Simulation summary

- BaNi<sub>2</sub>Cu<sub>3</sub> [Cmcm], Mn incorporated on the Ni sublattice, 1/8 substitution: SCAN+rVV10 (remark: doubtful: it includes the strain energy of another functional's geometry) ΔE<sub>sub</sub> -0.3 eV
- YSeO<sub>3</sub>F [P2<sub>1</sub>/m], (010)-oriented surface, film 3.5 angstroms in thickness: HISS computed minimum vertical band gap 6.342 eV
- Z-phase NbCrN, W incorporated on the Nb sublattice, 1/8 substitution: r2SCAN meta-GGA ΔE<sub>sub</sub> 2.0 eV
- ilmenite-type ZnGeO3 [R-3], Pt substituting for Zn, 1 in 8: DFT (PBEsol) ΔE<sub>sub</sub> 5.0 eV
- SrPdF<sub>6</sub> [R-3], O incorporated on the F sublattice, 1/24 substitution: r2SCAN meta-GGA (remark: doubtful) computed largest E<sub>g</sub> near the Fermi energy 1.550 eV
- Ru<sub>5</sub>Pt<sub>3</sub> [Cmm2], neutral Ru monovacancy (next to 4 Pt and 8 Ru), Ru-rich limit, 32-atom supercell: optB88-vdW (remark: doubtful: it includes the strain energy of another functional's geometry) ΔE<sub>f</sub> 1.2 eV
- YNi4As2 [P42/mnm]: PBEsol+DMFT largest long-lived d-shell local moment in the paramagnetic state 0.100 μ_B, maximum equal-time d-shell moment 1.002 μ_B, m*/m<sub>band</sub> 1.459
- Co<sub>4</sub>Ni [Immm], (001)-oriented surface, film 6.1 angstroms in thickness: MEAM (force field) E<sub>surf</sub> 1.9 J m-2
- germanium(II) iodide (GeI<sub>2</sub>) [R-3m], two-dimensional structure, 3-layer stack: HSE06 hybrid DFT IP 6.2 eV
- ZrPd<sub>2</sub>Cu [Pmmn]: EAM (force field) lowest ω<sub>opt</sub>(Γ) (< 0 if imaginary) 64.35 1/cm
- Ca<sub>2</sub>Ti<sub>2</sub>S<sub>3</sub>O<sub>3</sub> [Fmm2]: MACE-MPA-0 (machine-learned potential) (remark: doubtful: the cell and its end members may not have kept one structure) energy of mixing ΔE<sub>mix</sub> (reference states: CaTiO<sub>3</sub> and CaTiS<sub>3</sub>, both in space group I4/mcm) -28.20 meV/atom
- Ca<sub>2</sub>Pd<sub>2</sub>Bi [P4/mbm]: DFT (PBEsol) formation energy per atom -0.7 eV per atom
- Co2Pd3Ni [P3m1]: PET-OMat-S (machine-learned potential) V/N 13 A^3/atom
- Au2InAl3 [P-4m2]: r2SCAN meta-GGA density of states within about 0.4 eV of the Fermi energy 0.275 states/eV per atom
- TaWMo3N5 [P3m1], Ti substituting for W, 1 in 4: r2SCAN meta-GGA density of states within about 0.4 eV of the Fermi energy 0.457 states/eV per atom
- CuInCrS<sub>4</sub> [Imma], Ag incorporated on the Cu sublattice, 1/4 substitution: TM (remark: doubtful: it includes the strain energy of another functional's geometry) ΔE<sub>sub</sub> 0.5 eV
- Ca2Ni4Al3Ga [C222]: DFT (PBEsol) computed band-gap energy 0.0 eV
- Sr2SnO4 [Cmce], Ta substituting for Sn, 1 in 4: PET-OMat-S+D3(BJ) (machine-learned potential) ΔE<sub>sub</sub> -3.4 eV
- Ca<sub>2</sub>Zn<sub>3</sub>Ga<sub>4</sub>Sn [P-4m2]: HSEsol density of states within about 0.4 eV of the Fermi energy 0.200 states/eV per atom
- MgZrAuAg [F-43m], Ta incorporated on the Zr sublattice, 1/8 substitution: DFT-LDA density of states within about 0.4 eV of the Fermi energy 0.463 states/eV per atom
- BaMg [Pmma]: BEEF-vdW V/N 41 A^3/atom
- La<sub>4</sub>InGe [P2<sub>1</sub>/m], neutral native La interstitial, 24-atom host supercell, chemical potentials taken from the elemental phases: r2SCAN+SOC (remark: doubtful: it includes the strain energy of another functional's geometry) ΔE<sub>f</sub> 0.7 eV
- Hf<sub>3</sub>C<sub>2</sub> [R-3m], (11-20)-oriented surface, film 6.5 angstroms in thickness: DFT (PBEsol) electron work function 3.3 eV
- HfTiS<sub>2</sub>Se<sub>2</sub> [C2/m], neutral Ti on the Hf site, 36-site supercell: r2SCAN+D3(BJ) average displacement of first-nearest-neighbor atoms away from the defect site -0.083 Å, largest host-atom relaxation distance 0.088 Å